We ran HSE06 on Mn2SiO3(OH)2·H2O (Pca21) and found that its electronic permittivity is 2.84, its refractive index is 1.69, its birefringence is 0.023, its reflectance below the gap is 0.065 and its electronic polarisability is 11.0 Å³ per formula unit. Experimentally, it has a refractive index of 1.69 (nchwaningite, at 589 nm, greatest principal value).